Simulation summary

gaseous Ca(OH)2, name: dihydroxocalcium; ωB97X-D3(BJ); r(Ca-O) (center to ligand): 2.040 Å; O-Ca-O bond angle: 179 deg